Simulation summary

MgZn4Ga2 (P-1, no. 2) | r²SCAN | stiffness coefficient c45 0.2 GPa | stiffness coefficient c46 0.4 GPa | stiffness coefficient c56 -3.5 GPa